Crystal  Space group  System  Method  Minimum P-Cu distance [angstrom]  Displacement of P from the ideal lattice site [angstrom]
Cu  Fm-3m  Mg-P pair (Mg on Cu's site and P on Cu's site), 108-site supercell, 3.58 Å apart, on lattice sites 3.57 Å apart, sharing 4 host neighbours  DFT (r2SCAN)  2.51  0.02